LaCu2Ge2 (space group I4/mmm) by PBE => density of states within about 0.2 eV of the Fermi level 0.280 states/eV per atom
Al3Ag intermetallic (space group Pm-3m), (111) facet, 9.3 Å thick film by PBE => density of states within about 0.2 eV of the Fermi level 0.361 states/eV per atom
fluorite-type LuH2 (space group Fm-3m), (111) surface, 5.8 Å film by r2SCAN+D3(BJ) => density of states within about 0.2 eV of the Fermi level 0.215 states/eV per atom
ZrNbCN (space group R3m), (11-20) facet, 9.6 Å thick film by PBEsol => density of states within about 0.2 eV of the Fermi level 0.313 states/eV per atom
NbCu (space group P63/mmc) by PBEsol (remark: doubtful) => density of states within about 0.2 eV of the Fermi level 0.603 states/eV per atom, mean Fermi velocity 2.844 10⁵ m/s
CuSn4AuBi4 (space group C2) by PBE => density of states within about 0.2 eV of the Fermi level 0.518 states/eV per atom
scandium gold germanide (ScAuGe) (space group P6_3mc), (11-20) facet, 4.4 Å thick film by PBE => density of states within about 0.2 eV of the Fermi level 0.428 states/eV per atom
tungsten arsenide (WAs) (space group I4_1md), (110) facet, 3.5 Å thick film by AM05 => density of states within about 0.2 eV of the Fermi level 1.109 states/eV per atom
copper, thin film exposing the (001) face, ≈14 Å thick, Cu → Pd substitution at the outermost Cu sites by WC => density of states within about 0.2 eV of the Fermi level 0.460 states/eV per atom
Fe4Co (space group C2/m), (100) surface, 10.5 Å film by WC (remark: doubtful) => density of states within about 0.2 eV of the Fermi level 1.879 states/eV per atom
IrPt, (010) film, about 8 Å thick, with Ag for the outermost Ir by r2SCAN => density of states within about 0.2 eV of the Fermi level 0.985 states/eV per atom
niobium tantalum oxide (NbTa2O6) (space group P-3m1) by r2SCAN => density of states within about 0.2 eV of the Fermi level 0.565 states/eV per atom